Simulation summary

* Li3MnSiO4(CO3) (P21/m, monoclinic): r²SCAN+U electron effective mass along [010] 2.8 m0, electron effective mass at 15° from the normal to the bc plane 29 m0, me* at 15° from c 42 m0
* BaRh6Bi4 (P-6m2, hexagonal): r2SCAN theoretical bandgap energy 0.0 eV
* Mg7FeSi4O16 (P-1, triclinic): r²SCAN+U V/N 10 A^3/atom
* Y5Te5Se2 (C2/m, monoclinic): r²SCAN+rVV10 number of 4d electrons per yttrium atom in filled states 1.9, number of 5s electrons per tellurium atom in filled states 1.7, occupied Te 5s band center relative to the Fermi level -12.28 eV, number of 5p electrons per tellurium atom in filled states 4.6, occupied Te 5p band center relative to the Fermi level -3.86 eV, number of 4p electrons per selenium atom in filled states 4.7
* ScZr2Sb2 (P4/mbm, tetragonal): r2SCAN ε″ (interband, 0.5 eV) 34, ε″ (interband, 0.75 eV) 37, ε″ (interband, 1 eV) 34, ε″ (interband, 1.25 eV) 28, ε″ (interband, 1.5 eV) 25, ε″ (interband, 2 eV) 19
* HfPd7As2 (I4/mmm): r2SCAN real dielectric function ε1(633 nm) 1.6, ε2 at 633 nm 29
* K3(B12H12)I (R-3m, rhombohedral): r2SCAN magnitude of the I quadrupole coupling constant 65.6 MHz, maximum iodine nuclear quadrupole resonance (NQR) frequency 19.7 MHz
* PaI2Br (Imm2, orthorhombic): r²SCAN+rVV10 electron density-of-states effective mass 2.9 m0, effective density of states in the conduction band at 300 K 1.2e+20 cm⁻³, energy offset of the next same-spin conduction band 0.00 eV, effective mass (holes) 34 m0, hole DOS effective mass 19 m0, 300 K effective density of valence-band states NV 2e+21 cm⁻³
* Sc3Pd2AuIn3 (P-62m, hexagonal): r2SCAN 400–700 nm absorption cross section per volume of a sphere in water in the small-particle limit 17 μm²/μm³, 700–1350 nm absorption cross section per volume of a sphere in water in the small-particle limit 3.2 μm²/μm³
* FeCuSb2 (P-3m1, trigonal): r2SCAN unscreened Drude plasma energy 4.33 eV, lowest plasmon energy 16.14 eV, plasmonic quality factor −ε1/ε2 at 633 nm 0.35, solar absorptance αs (opaque) 34 %, visible transmittance T_vis at a film thickness of 10 nm 19 %, avg. Im ε_inter for λ from 800 to 2500 nm 52
* Sc6SbS4 (Cmcm): r2SCAN unscreened Drude plasma energy 2.41 eV, smallest principal value of unscreened ħω_p 1.96 eV, lowest plasmon energy 18.53 eV, plasmonic quality factor −ε1/ε2 at 633 nm 0.85, solar absorptance αs (opaque) 42 %, visible transmittance T_vis at a film thickness of 10 nm 51 %
* Na3Sr3BiSb2 (P-62m, hexagonal): r²SCAN shifted to the HSE06 gap + SOC refractive index at 589 nm (E ⊥ c) 4.07, nc(589 nm) 3.48